Formula	Space group	Case	Method	Lowest optical phonon at the zone centre (negative if imaginary) [cm⁻¹]
NiIr2La2	Immm	+4.5% biaxial (001) strain at constant perpendicular cell length	r²SCAN	43.52